Computed values

amorphous In-Ga oxide (In:Ga = 2:1), In atom (bonded to 6 O at 2.11 to 2.28 Å), defect-free, quenched sample 7; r2SCAN with semicore states (remark: such values missed their lab check, which had only other elements; a learned potential made the glass; the sign means little, as η is near 1); quadrupole coupling C_Q of ¹¹⁵In 156 MHz
reaction HBr* → Br* + H* on Sc/Si-terminated ScSi(010) (axes c < a < b); harmonic transition-state theory on rev-vdW-DF2 (remark: this method missed its lab check on barriers; the saddle is mainly another motion than the bond's breaking); log10 of the forward rate constant in s⁻¹ (200 °C) 12.3; log10 of the forward rate constant in s⁻¹ (300 °C) 12.3; log10 of the forward rate constant in s⁻¹ (400 °C) 12.3; log10 of the backward rate constant in s⁻¹ (300 °C, per site at unit coverages) -9.9; log10 of the reaction probability per collision from the gas (300 °C) 0.0
slab model of the tetragonal Hf0.5Zr0.5O2 (101) surface (P42/nmc, free-standing, 5 cation layers), orientation given in the axes of a 3.6 × 3.6 × 5.2 Å cell, Hf planes alternating with Zr planes, 3 H2O per surface, in-plane cell area 45 Å²; PBEsol on r2SCAN+rVV10 geometries (remark: the same calculation in r2SCAN+rVV10 missed its lab check; the bare film is only metastable; it may have no barrier to the lower form; only metastable); energy change from the bare film (per H2O taken up, negative if favorable) -1.204 eV
InCl3 + CH3CH2OH → In(CH3CH2O)Cl2 + HCl (gas-phase protonolysis); ωB97M-V//ωB97X-D3(BJ); reaction enthalpy at 298 K 76.4 kJ/mol; Gibbs energy of reaction at 100 °C and 1 bar 80.2 kJ/mol; Gibbs energy of reaction at 200 °C and 1 bar 81.8 kJ/mol; Gibbs energy of reaction at 300 °C and 1 bar 83.4 kJ/mol; Gibbs energy of reaction at 400 °C and 1 bar 85.0 kJ/mol
amorphous Ga-Zn-O with Ga:Zn = 1:2, O atom (bonded to 1 Ga and 2 Zn; 2.56 Å from the defect) at interstitial H (charge -1; as H on metal; nearest metals Zn at 1.6 Å, Zn at 1.8 Å, Ga at 3.2 Å, Ga at 3.4 Å and Zn at 3.5 Å); r2SCAN (remark: such values missed their lab check; a learned potential made the glass; usually not the lowest form at this charge; includes a lasting rearrangement of the glass); quadrupole coupling C_Q of ¹⁷O 4.51 MHz; field-gradient asymmetry η 0.33
gas-phase dissociative electron attachment e⁻ + Ir(acac) → Ir⁻ + acac, acac: acetylacetonato; CCSD(T)//ωB97X-D3(BJ) (remark: not checked against measurements; some of this molecule's thresholds have a large triples correction); thermochemical threshold energy at 0 K 1.64 eV
pristine (110) face of RuO2, ordered monolayer of the sulfonic acid C4H10O3S (R-SO3H → RSO3* + H*, R = butyl, H* on a surface anion), areal density 2.55 nm⁻², 1-molecule supercell; optB88-vdW on rev-vdW-DF2 geometries (remark: not checked against measurements; r2SCAN+rVV10's magnetism here may be an artefact; noisy by about 0.05 eV); work function of the uncoated surface 5.75 eV
hexagonal AlN (space group P63mc, no. 186), Al recoil, B4 (wurtzite) structure, knock-on atom with 4 bonds to N, 192-atom box at 0 K, knock-on direction [-0.73 1 -0.27 -0.28], 43° from aiming at a first neighbour, N atom at forward distance 3.5 Å and lateral offset 1.0 Å, one simulation with 88.7 eV initial kinetic energy; RPBE on r2SCAN geometries (remark: not checked against measurements); potential energy over the perfect crystal's (at the trajectory's highest frame) 61.96 eV
Si-rich hydrogenated amorphous silicon nitride (a-SiN:H, 13 at.% H, Si52N56H16 supercell), reaction Si-H + NH3 → Si-NH2 + H2 of one molecule with one Si-H bond, local environment of one 1.49 Å bond selected for an energetically low transition state: target Si linked to 2 H and 2 N, outgoing H to 1 Si; r2SCAN on r2SCAN+rVV10 geometries (remark: the same calculation in r2SCAN+rVV10 missed its lab check on reaction energies; the glass is a bond-switching model); reaction energy (from the free gas and the empty glass, with the by-product removed to the gas, negative if favourable) -0.56 eV
amorphous In-Zn-O with In:Zn = 1:5, Zn atom (bonded to 3 O; to 4 O without the defect; 2.37 Å from the defect) at an O vacancy (charge 0; the missing O was bonded to 1 In and 3 Zn; nearest metals Zn at 1.5 Å, Zn at 2.0 Å, Zn at 2.4 Å, In at 2.5 Å and Zn at 3.1 Å); LAK on r2SCAN geometries (remark: such values missed their lab check; a learned potential made the glass); quadrupole coupling C_Q of ⁶⁷Zn 39.3 MHz
aqueous-phase reaction InCl2(H2O)-NHIn(OH)2(H2O) + H2O2 breaking the In-N bond but not the O-O bond of H2O2 (cluster model of InN), pathway with the entering group first bound to the metal, at 1 M etchant with 3 more explicit waters; ωB97M-V/C-PCM//B3LYP-D4 (remark: this method missed its lab check; the metal has fewer neighbors than in many solids, so may react far more easily than its film; the metal may hold too few waters; ωB97M-V's barriers on metals are below measured ones; forms with a further bridge, which can be much lower, were left out); Gibbs energy barrier at 25 °C (largest rise from the reactants or any minimum reached first) 62.4 kJ/mol; log10 of the Eyring rate per bond in s⁻¹ (25 °C, 1 mol/L of etchant) 1.9
ferroelectric orthorhombic (Pca2_1) Hf0.5Zr0.5O2(001) sandwiched between RuAl(110) electrodes under short-circuit conditions, 8 cation planes thick, ordered alloy, CsCl-type RuAl strained to fit the film, abrupt single-domain model, polarization counted from cubic fluorite, with 1/2 H added for each outermost cation at its top interface, at the top electrode; TASK on r2SCAN+rVV10 geometries (remark: the same calculation in r2SCAN+rVV10 missed its lab check; includes any change in the interface's bonding); change in the electron barrier on polarization switching (pointing away from the electrode minus toward it) -0.44 eV
amorphous InGaZnO_x (In/Ga/Zn molar ratio 3/1/1), In atom (with a share of the trapped electrons; neighbours O at 2.03, 2.10 and 2.21 Å; nearest metal In at 2.71 Å; 3.85 Å from the defect) at interstitial H (charge -1; as a hydroxyl; nearest metals Zn at 2.4 Å, Zn at 2.7 Å, In at 2.7 Å, In at 2.9 Å and In at 2.9 Å); r2SCAN (remark: a learned potential made the glass; metals trap two of the electrons, and in HSE06 such forms are almost never as stable as charge +1; includes a lasting rearrangement of the glass); gain of s electrons in the atom's sphere (relative to the same atom without the defect) 0.15
the gas-phase reaction Ru(C2H5)Cp(CO)2 + SiH3NHSiH3 → Ru(N(SiH3)2)Cp(CO)2 + C2H6, second reactant: a molecular model of an imide bridge; surface modeled: silicon nitride; ωB97X-D3(BJ); reaction entropy at 298 K and 1 bar -38.0 J/(mol K); zero-point contribution to the reaction enthalpy 0.2 kJ/mol
SiO2(101) (α-cristobalite, 4.9 single silanols/nm²), band of the antisymmetric C-H stretch of CH3 bonded to Si (6 modes per cell) at the reacting site before the step O-SiMe3* + SiH2(NEt2)2 → O-SiH2(NEt2)* + SiMe3(NEt2) (earlier: SiMe3(NMe2) binds at O-H and loses NMe2 as HNMe2), cell area 1.6 nm²; PBEsol; mean length of the stretching bonds 1.104 Å
cubic Y2O3, zirconium–oxygen complex (Zr_Y–O_i), charge -2, C1 symmetry, local vibrational mode: the 2nd highest of 2; r2SCAN (remark: its lab check passed, but had no case like this; may lie within the host's longitudinal optical band); harmonic wavenumber 629 cm-1; harmonic wavenumber (¹⁸O in place of ¹⁶O at the defect's O) 627 cm-1
Al(CH3O)(CH3)2 + CH3OH → Al(CH3O)2(CH3) + CH4 (gas-phase protonolysis); ωB97X-D3(BJ); activation entropy at 298 K and 1 bar (from separated reactants, singlet path) -164.8 J/(mol K); zero-point contribution to the activation enthalpy (from separated reactants, singlet path) -4.1 kJ/mol
gaseous B(NHMe)3, name: tris(methylamino)borane; binary-encounter-Bethe (BEB) theory on Hartree-Fock orbitals with an ωB97M-V threshold (remark: this method missed its lab check); peak total electron-impact ionization cross section 17.6 Å²
amorphous Ga2O3, metal atom (of those within 4 Å) whose 1s level changes most at interstitial H (charge +1); HSE06 ΔSCF on r2SCAN geometries (remark: not checked against measurements; a learned potential made the glass; some sites include a lasting rearrangement of the glass); scatter (1σ) of the core-level Ga 2p binding-energy shift (over 31 sites where that is Ga) 0.32 eV
gaseous SnCl2(NH2)2, name: diamidodichlorotin; binary-encounter-Bethe (BEB) theory on G0W0 levels//ωB97X-D3(BJ) (remark: not checked against measurements); electron energy at the peak of the ionization cross section 70 eV
SiH3SiHSiH3 adsorbed on Ru/Si-terminated CsCl-type RuSi(110) precovered with 14.4 Si per nm², 0.97 nm² cell; optB88-vdW//rev-vdW-DF2 (remark: the same calculation in rev-vdW-DF2 missed its lab check on clean surfaces; the surface itself rearranges; a bond is so stretched that an adsorbate may be little more than its pieces; an adsorbed state may be short-lived; the clean surface was searched harder than the layer); change in adsorption energy from the clean surface (positive if weaker) 1.80 eV
adsorbate-free Cu(111), C atom (bonded to 3 H and Si; one of 2 alike) of intact adsorbed SiMe2(OMe)2, surface concentration Γ = 1.14 nm⁻²; r2SCAN on r2SCAN+rVV10 geometries; Bader charge of C (ground state) -0.77 e; range of the initial-state C 1s shifts over the like atoms (highest less lowest) 0.24 eV
amorphous InGaZnO4 of low density (4.75 g/cm³), O atom (bonded to 2 Ga and 1 Zn; to 1 In, 2 Ga and 1 Zn without the defect; 3.96 Å from the defect) at an O vacancy (charge +2; the missing O was bonded to 1 In and 3 Zn; nearest metals Zn at 2.0 Å, Zn at 2.5 Å, In at 2.5 Å, Zn at 2.9 Å and Zn at 3.2 Å); HSE06 on r2SCAN geometries (remark: such values missed their lab check; a learned potential made the glass); quadrupole coupling C_Q of ¹⁷O 2.56 MHz
Ga dangling bond backed by two As atoms and one O atom near the Al2O3 interface with the cation-terminated (001) face of In0.5Ga0.5As, 0.5 Å into the In0.5Ga0.5As from interface 1, the upper cation-terminated (001) face of In0.5Ga0.5As against Al2O3, total charge 0, reaction: Ga-H + H′2 → Ga-H′ + HH′; HISS + transition-state theory with a kT/h prefactor (remark: one path at one site in one model; not checked against measurements); log10 of the zero-point-corrected forward rate per second (at 125 °C) -5.1; log10 of the zero-point-corrected forward rate per second (at 400 °C) 2.5; log10 of the zero-point-corrected reverse rate per second (at 125 °C) -3.4; log10 of the zero-point-corrected reverse rate per second (at 400 °C) 3.5
amorphous In-Zn oxide (In:Zn = 2:1), O atom (bonded to 3 In and 1 Zn; 2.86 Å from the defect) at an O vacancy (charge +2; the missing O was bonded to 2 In and 1 Zn; nearest metals Zn at 1.5 Å, In at 2.1 Å, Zn at 2.7 Å, In at 2.9 Å and Zn at 3.1 Å); r2SCAN (remark: such values missed their lab check; a learned potential made the glass); quadrupole coupling C_Q of ¹⁷O 1.64 MHz; field-gradient asymmetry η 0.43
layered hexagonal (held flat) AlN with Li on 8.33% of the cation sites and Ta on 8.33% of the cation sites, stress-free, one quasi-random Al40Li4Ta4N48 cell; r2SCAN+rVV10; effective coordination number of Al 4.4; mean bond length of Al 1.938 Å; effective coordination number of Li 4.7; mean bond length of Li 2.077 Å; effective coordination number of Ta 4.6; mean bond length of Ta 1.985 Å
bilayer of α-In2Se3-type In2Te3 (fourfold side down) in AbBcA BaAcB stacking, stacking order: bottom → top, anions: uppercase; r2SCAN+rVV10 (remark: rough, as the gap is nearly or fully closed; a layer's own planes slip at some shifts, so it may keep its form only by symmetry); interlayer spacing between the facing atomic planes 3.331 Å; interlayer shear mode of rigid layers 10.5 cm-1; interlayer breathing mode of rigid layers 17.8 cm-1
nitrided SiO2 on the (0001) and (000-1) faces of 4H-SiC, N atom (bonded to 4 Si at 1.80 to 1.92 Å; 4.2 Å from the defect's centre; 1.0 Å into the amorphous SiO2 from the interface at the Si face (0001) of 4H-SiC) at an O vacancy (charge +2; 3.9 Å into the amorphous SiO2 from the interface at the Si face (0001) of 4H-SiC) in a stack; PBEsol ΔSCF on HSE06 geometries (remark: atoms' shifts narrowly missed their lab check; one small model of the interface; not converged with the cell's size); core-level N 1s binding-energy shift (relative to the same atom without the defect) 2.20 eV; initial-state part of the N 1s shift (relative to the same atom without the defect) 2.39 eV
Cu at the Σ5 (001) twist grain boundary in fcc Al, Al substitutional site, 1.2 Å off the boundary plane, 1 solute/0.80 nm²; r2SCAN (remark: this method missed its lab check); segregation energy from a substitutional site in bulk Al (negative if bound) -0.28 eV
HCOO* on Rh(100), surface cell area 1.16 nm²; rev-vdW-DF2; work function (0.9 per nm²) 5.12 eV; mean Bader charge per adsorbate (0.9 per nm²) -0.53 e; work function (2.6 per nm²) 4.73 eV; mean Bader charge per adsorbate (2.6 per nm²) -0.52 e; work function (4.3 per nm²) 4.41 eV; mean Bader charge per adsorbate (4.3 per nm²) -0.52 e
O vacancy near the interface of a-SiO2 on ML MoS2, 3.2 Å into the amorphous SiO2 from interface 1, total charge 0, reaction: Si-Si + H2O → Si-OH + H-Si; HSE06+D3(BJ) (remark: one path at one site in one model; an end point may not be fully relaxed; may include a change elsewhere in the stack; not checked against measurements); energy of the transition state relative to the neutral site alone and H2O in the gas 0.58 eV; energy of the final state relative to the neutral site alone and H2O in the gas -1.85 eV
one additional Ar atom incorporated in an amorphous WSi2 matrix, in one cell, at the highest saddle of the easiest endless path, with nearby atoms Si 2.39, W 2.39, Si 2.80 Å away; r2SCAN (remark: a learned potential made the glass; no mode is imaginary here, as the unstable one also moves the host); vibrational frequency of Ar in the fixed host (lowest of three modes) 156 cm⁻¹; vibrational frequency of Ar in the fixed host (middle of three modes) 252 cm⁻¹; vibrational frequency of Ar in the fixed host (highest of three modes) 315 cm⁻¹